Simulation summary

[r2SCAN+U] SrCaCoF7 [Pnma]: root-mean-square displacement of strontium atoms along a at 298 K = 0.119 Å, square root of the b-axis mean-square displacement of Sr at 298 K = 0.086 Å, root-mean-square displacement of strontium along the c axis at 298 K = 0.093 Å, root-mean-square displacement of calcium atoms along a at 298 K = 0.097 Å, square root of the b-axis mean-square displacement of Ca at 298 K = 0.093 Å, root-mean-square displacement of calcium along the c axis at 298 K = 0.085 Å